First-principles data

| Compound | System | Theory | Remark | ΔE_B(Zn 1s, initial state) with respect to the pristine-film Zn average [eV] | Defect-induced initial-state shift in the Zn 1s binding energy of the same atom [eV] |
|---|---|---|---|---|---|
| amorphous InGaZnO_x (In/Ga/Zn molar ratio 1/4/1) | Zn atom (with a share of the trapped electrons; neighbours O at 2.02, 2.04 and 2.04 Å; nearest metal In at 2.57 Å; 2.3 Å from the defect) at interstitial H (charge -1; as a hydroxyl; nearest metals Zn at 2.3 Å, Ga at 2.3 Å, In at 2.5 Å, Ga at 2.8 Å and Ga at 3.0 Å) | DFT-r2SCAN | not checked against measurements; a learned potential made the glass; metals trap two of the electrons, and in HSE06 such forms are almost never as stable as charge +1; without the cell's charged background, about 0.2 eV higher per unit of positive charge; with the core hole its sign may differ | 0.73 | 0.55 |
| amorphous In-Zn-O with In:Zn = 1:5 | Zn atom (bonded to 3 O; to 4 O without the defect; 2.28 Å from the defect) at an O vacancy holding one H (charge +1; as H on metal; the missing O was bonded to 1 In and 3 Zn; nearest metals In at 2.0 Å, Zn at 2.1 Å, Zn at 2.3 Å, Zn at 3.1 Å and Zn at 3.2 Å) | DFT-r2SCAN | not checked against measurements; a learned potential made the glass; without the cell's charged background, about 0.2 eV higher per unit of positive charge; with the core hole its sign may differ | 0.82 | 0.70 |
| amorphous Ga-Zn oxide (Ga:Zn = 1:5) | Zn atom (bonded to 3 O; to 4 O without the defect; 3.60 Å from the defect) at an O vacancy (charge +2; the missing O was bonded to 1 Ga and 3 Zn; nearest metals Zn at 2.0 Å, Zn at 2.4 Å, Zn at 2.6 Å, Ga at 2.6 Å and Zn at 3.0 Å) | DFT-r2SCAN | not checked against measurements; a learned potential made the glass; without the cell's charged background, about 0.2 eV higher per unit of positive charge; with the core hole its sign may differ | 0.41 | 0.31 |
| amorphous In-Zn-O with In:Zn = 1:2 | Zn atom (neighbours O at 1.88, 1.92, 2.03 and 2.06 Å; nearest metal Zn at 2.82 Å; 2.57 Å from the defect) at interstitial H (charge +1; as a hydroxyl; nearest metals Zn at 2.3 Å, Zn at 2.4 Å, In at 2.5 Å, Zn at 2.5 Å and Zn at 2.6 Å) | DFT-r2SCAN | not checked against measurements; a learned potential made the glass; without the cell's charged background, about 0.2 eV higher per unit of positive charge; with the core hole its sign may differ | 0.25 | 0.33 |
| amorphous Ga-Zn-O with Ga:Zn = 1:2 | Zn atom (bonded to 4 O; 3.89 Å from the defect) at an O vacancy (charge 0; the missing O was bonded to 1 Ga and 2 Zn; nearest metals Zn at 1.6 Å, Zn at 1.6 Å, Ga at 1.6 Å, Zn at 3.3 Å and Zn at 3.4 Å) | DFT-r2SCAN | not checked against measurements; a learned potential made the glass; with the core hole its sign may differ | -0.46 | 0.10 |
| amorphous Ga-Zn-O with Ga:Zn = 2:1 | Zn atom (with a share of the trapped electrons; neighbours O at 1.98, 2.08 and 2.16 Å; H at 2.02 Å; nearest metal Ga at 2.60 Å; 1.64 Å from the defect) at an O vacancy with one H 2.0 Å away (charge -1; as H on metal; the missing O was bonded to 2 Ga and 2 Zn; the metals nearest to the vacant site are Ga at 1.5 Å, Zn at 1.6 Å, Ga at 2.0 Å, Zn at 2.7 Å and Zn at 2.8 Å) | DFT-r2SCAN | not checked against measurements; a learned potential made the glass; metals trap two of the electrons; without the cell's charged background, about 0.2 eV higher per unit of positive charge; with the core hole its sign may differ | 0.38 | 0.77 |
| amorphous InGaZnO_x (In/Ga/Zn molar ratio 2/1/3) | Zn atom (bonded to 4 O; to 5 O without the defect; 2.82 Å from the defect) at interstitial H (charge -1; as a hydroxyl; nearest metals Zn at 2.5 Å, In at 2.7 Å, Zn at 2.7 Å, Zn at 2.8 Å and In at 3.1 Å) | DFT-r2SCAN | not checked against measurements; a learned potential made the glass; metals trap two of the electrons, and in HSE06 such forms are almost never as stable as charge +1; includes a lasting rearrangement of the glass; without the cell's charged background, about 0.2 eV higher per unit of positive charge; with the core hole its sign may differ | 0.02 | 0.01 |
| amorphous Ga-Zn oxide (Ga:Zn = 1:1) | Zn atom (bonded to 4 O; 3.65 Å from the defect) at interstitial H (charge -1; as a hydroxyl; nearest metals Zn at 2.5 Å, Ga at 2.6 Å, Ga at 2.6 Å, Zn at 2.7 Å and Zn at 2.9 Å) | DFT-r2SCAN | not checked against measurements; a learned potential made the glass; metals trap two of the electrons; without the cell's charged background, about 0.2 eV higher per unit of positive charge; with the core hole its sign may differ | -0.10 | 0.02 |
| amorphous In-Ga-Zn oxide (In:Ga:Zn = 1:2:1) | Zn atom (bonded to 5 O; 3.62 Å from the defect) at an O vacancy with one H 3.9 Å away (charge -1; as H on metal; the missing O was bonded to 1 In, 2 Ga and 1 Zn; the metals nearest to the vacant site are Ga at 1.8 Å, In at 2.0 Å, In at 2.2 Å, Zn at 2.5 Å and In at 3.2 Å) | DFT-r2SCAN | not checked against measurements; a learned potential made the glass; the structure isn't a minimum in HSE06; metals trap two of the electrons, and in HSE06 such forms are almost never as stable as charge +1; without the cell's charged background, about 0.2 eV higher per unit of positive charge; with the core hole its sign may differ | -0.71 | -0.36 |
| amorphous InGaZnO_x (In/Ga/Zn molar ratio 1/3/2) | Zn atom (neighbours O at 1.87, 1.92, 1.97 and 2.30 Å; nearest metal Ga at 2.87 Å; 2.61 Å from the defect) at an O vacancy (charge +2; the missing O was bonded to 2 Ga and 1 Zn; nearest metals Ga at 1.9 Å, Zn at 2.6 Å, Ga at 2.6 Å, Ga at 3.3 Å and Zn at 3.4 Å) | DFT-r2SCAN | not checked against measurements; a learned potential made the glass; without the cell's charged background, about 0.2 eV higher per unit of positive charge; with the core hole its sign may differ | 0.06 | -0.20 |
| amorphous In-Ga-Zn oxide (In:Ga:Zn = 1:3:6) | Zn atom (bonded to 4 O; 3.86 Å from the defect) at an O vacancy holding one H (charge -1; as H on metal; the missing O was bonded to 2 Ga and 2 Zn; nearest metals Zn at 1.8 Å, Zn at 2.2 Å, Ga at 2.7 Å, Ga at 3.1 Å and Ga at 3.4 Å) | DFT-r2SCAN | not checked against measurements; a learned potential made the glass; it may ionize in a larger cell; metals trap two of the electrons, and in HSE06 such forms are almost never as stable as charge +1; without the cell's charged background, about 0.2 eV higher per unit of positive charge; with the core hole its sign may differ | 0.28 | 0.05 |
| amorphous In-Ga-Zn oxide (In:Ga:Zn = 5:1:3) | Zn atom (neighbours O at 2.03, 2.06, 2.08 and 2.13 Å; H at 1.68 Å; nearest metal In at 2.88 Å; 1.68 Å from the defect) at interstitial H (charge -1; as H on metal; nearest metals Zn at 1.7 Å, In at 1.9 Å, In at 2.7 Å, In at 3.3 Å and Ga at 3.3 Å) | DFT-r2SCAN | not checked against measurements; a learned potential made the glass; usually not the lowest form at this charge; without the cell's charged background, about 0.2 eV higher per unit of positive charge; with the core hole its sign may differ | 0.29 | -0.09 |
| amorphous InGaZnO_x (In/Ga/Zn molar ratio 5/1/6) | Zn atom (bonded to 4 O; 3.65 Å from the defect) at an O vacancy holding one H (charge -1; as H on metal; the missing O was bonded to 2 In and 1 Ga; nearest metals Ga at 1.6 Å, In at 1.7 Å, In at 2.4 Å, Zn at 3.3 Å and Zn at 3.7 Å) | DFT-r2SCAN | not checked against measurements; a learned potential made the glass; it may ionize in a larger cell; metals trap two of the electrons, and in HSE06 such forms are almost never as stable as charge +1; without the cell's charged background, about 0.2 eV higher per unit of positive charge; with the core hole its sign may differ | -0.15 | 0.02 |
| amorphous In-Ga-Zn oxide (In:Ga:Zn = 2:1:1) | Zn atom (bonded to 4 O; 3.49 Å from the defect) at interstitial H (charge -1; as H on metal; nearest metals In at 1.8 Å, In at 2.7 Å, Zn at 2.8 Å, Zn at 2.9 Å and Zn at 3.5 Å) | DFT-r2SCAN | not checked against measurements; a learned potential made the glass; usually not the lowest form at this charge; without the cell's charged background, about 0.2 eV higher per unit of positive charge; with the core hole its sign may differ | -0.31 | -0.57 |
| amorphous InGaZnO_x (In/Ga/Zn molar ratio 2/1/2) | Zn atom (bonded to 4 O; 3.54 Å from the defect) at interstitial H (charge +1; as a hydroxyl; nearest metals Zn at 2.5 Å, Zn at 2.6 Å, In at 2.8 Å, In at 2.8 Å and In at 3.2 Å) | DFT-r2SCAN | not checked against measurements; a learned potential made the glass; includes a lasting rearrangement of the glass; without the cell's charged background, about 0.2 eV higher per unit of positive charge; with the core hole its sign may differ | 0.50 | -0.12 |
| amorphous In-Zn-O with In:Zn = 2:1 | Zn atom (bonded to 4 O; 2.60 Å from the defect) at interstitial H (charge -1; as a hydroxyl; nearest metals Zn at 2.5 Å, Zn at 2.6 Å, Zn at 2.6 Å, In at 2.7 Å and In at 2.8 Å) | DFT-r2SCAN | not checked against measurements; a learned potential made the glass; it may ionize in a larger cell; metals trap two of the electrons, and in HSE06 such forms are almost never as stable as charge +1; without the cell's charged background, about 0.2 eV higher per unit of positive charge; with the core hole its sign may differ | 0.45 | 0.04 |